Simulation summary

clean (111) facet of Cu, H2 adsorbed on a full inhibitor layer of 2,2,6,6-tetramethyl-3,5-heptanedione (enol) (bound by Hthd → C11H19O2* + ½ H2; 1.3 per nm²), 1.48 nm² supercell
functional: r2SCAN+rVV10
shortest distance from the molecule's H to the surface's Cu: 2.00 Å
elongation of the molecule's most stretched H-H bond on adsorption: 4 %
net Bader charge of the adsorbed molecule: -0.01 e